formula & system & theory & remark & principal ¹¹⁵In hyperfine value (smallest in size) [MHz] & principal ¹¹⁵In hyperfine value (middle in size) [MHz] & principal ¹¹⁵In hyperfine value (largest in size) [MHz] \\
\hline
bixbyite In$_{2}$O$_{3}$ & gallium–gallium complex ($\mathrm{Ga_{In}}$–$\mathrm{Ga_{In}}$), charge +1, spin 1/2, on the In site with 6 O at a mean 2.18 Å and the In site with 6 O at a mean 2.19 Å, about C1 symmetry, nucleus: In with 6 O at 2.12 to 2.31 Å, 2.31 Å from the atom with the most spin & HSE06 hybrid DFT & the isotropic part lacks core polarization & -44.4 & -46.2 & -51.9 \\